Simulation summary

ErNi2Ge2 (space group I4/mmm) / r2SCAN / resistivity scaling figure of merit ρ0 × λ: 10.9 10⁻¹⁶ Ω m² / (ρλ)_min (best transport axis): 8.8 10⁻¹⁶ Ω m² / ρλ along the worst axis: 12.4 10⁻¹⁶ Ω m² / current spin polarization (I_maj − I_min)/(I_maj + I_min): 0.00 %
Mo3Te4 (space group R-3) / r²SCAN+rVV10 / resistivity scaling figure of merit ρ0 × λ: 81.1 10⁻¹⁶ Ω m² / (ρλ)_min (best transport axis): 69.8 10⁻¹⁶ Ω m² / ρλ along the worst axis: 119.9 10⁻¹⁶ Ω m² / current spin polarization (I_maj − I_min)/(I_maj + I_min): 0.00 %
AlTi3N2 (space group P63/mmc) / r2SCAN / resistivity scaling figure of merit ρ0 × λ: 19.0 10⁻¹⁶ Ω m² / (ρλ)_min (best transport axis): 15.9 10⁻¹⁶ Ω m² / ρλ along the worst axis: 31.4 10⁻¹⁶ Ω m² / current spin polarization (I_maj − I_min)/(I_maj + I_min): 0.00 %
ZnTi4N3 (space group P6_3/mmc) / r2SCAN / resistivity scaling figure of merit ρ0 × λ: 14.8 10⁻¹⁶ Ω m² / (ρλ)_min (best transport axis): 13.0 10⁻¹⁶ Ω m² / ρλ along the worst axis: 20.9 10⁻¹⁶ Ω m² / current spin polarization (I_maj − I_min)/(I_maj + I_min): 0.00 %
Ti3GeN2 (space group P6_3/mmc) / r2SCAN / resistivity scaling figure of merit ρ0 × λ: 14.9 10⁻¹⁶ Ω m² / (ρλ)_min (best transport axis): 13.9 10⁻¹⁶ Ω m² / ρλ along the worst axis: 17.3 10⁻¹⁶ Ω m² / current spin polarization (I_maj − I_min)/(I_maj + I_min): 0.00 %
Ti3MoAl2 (space group P-3m1) / r2SCAN / resistivity scaling figure of merit ρ0 × λ: 43.2 10⁻¹⁶ Ω m² / (ρλ)_min (best transport axis): 42.7 10⁻¹⁶ Ω m² / ρλ along the worst axis: 44.3 10⁻¹⁶ Ω m² / current spin polarization (I_maj − I_min)/(I_maj + I_min): 0.00 %
YCu6In6 (space group Immm) / r2SCAN / resistivity scaling figure of merit ρ0 × λ: 17.1 10⁻¹⁶ Ω m² / (ρλ)_min (best transport axis): 13.4 10⁻¹⁶ Ω m² / ρλ along the worst axis: 20.3 10⁻¹⁶ Ω m² / current spin polarization (I_maj − I_min)/(I_maj + I_min): 0.00 %
TiAsTe (space group Immm) / r²SCAN+rVV10 / resistivity scaling figure of merit ρ0 × λ: 89.3 10⁻¹⁶ Ω m² / (ρλ)_min (best transport axis): 64.5 10⁻¹⁶ Ω m² / ρλ along the worst axis: 141.1 10⁻¹⁶ Ω m² / current spin polarization (I_maj − I_min)/(I_maj + I_min): 0.00 %
Hf2Pd3Hg (space group P4mm) / r2SCAN / resistivity scaling figure of merit ρ0 × λ: 19.3 10⁻¹⁶ Ω m² / (ρλ)_min (best transport axis): 16.1 10⁻¹⁶ Ω m² / ρλ along the worst axis: 32.7 10⁻¹⁶ Ω m² / current spin polarization (I_maj − I_min)/(I_maj + I_min): 0.00 %
Zr3S (space group P42/n) / r2SCAN / resistivity scaling figure of merit ρ0 × λ: 37.5 10⁻¹⁶ Ω m² / (ρλ)_min (best transport axis): 34.8 10⁻¹⁶ Ω m² / ρλ along the worst axis: 39.0 10⁻¹⁶ Ω m² / current spin polarization (I_maj − I_min)/(I_maj + I_min): 0.00 %
Sc3TiN4 (space group Cmmm) / r2SCAN / resistivity scaling figure of merit ρ0 × λ: 16.1 10⁻¹⁶ Ω m² / (ρλ)_min (best transport axis): 15.5 10⁻¹⁶ Ω m² / ρλ along the worst axis: 16.9 10⁻¹⁶ Ω m² / current spin polarization (I_maj − I_min)/(I_maj + I_min): 0.00 %
InZr3N2 (space group P63/mmc) / r2SCAN / resistivity scaling figure of merit ρ0 × λ: 22.1 10⁻¹⁶ Ω m² / (ρλ)_min (best transport axis): 21.1 10⁻¹⁶ Ω m² / ρλ along the worst axis: 24.6 10⁻¹⁶ Ω m² / current spin polarization (I_maj − I_min)/(I_maj + I_min): 0.00 %